Simulation summary

With HSE, we obtain for TaVP2O10 (space group P4mm, tetragonal) (remark: doubtful: it includes the strain energy of another functional's geometry) an excess enthalpy over a mechanical mixture of P4/nmm TaPO5 and P4/nmm VPO5 of 22.13 meV per atom.